Computed values

| compound | functional | length of the breaking B-F bond in the transition state [Å] | rigid-slab imaginary frequency at the first-order saddle point, given as a positive number [cm⁻¹] | net Bader charge on the adsorbate in the activated complex [e] | zero-point energy correction to the forward activation energy [eV] |
|---|---|---|---|---|---|
| *BF2 → *BF + *F over Rh(100) | rev-vdW-DF2 | 2.11 | 244 | -0.31 | -0.03 |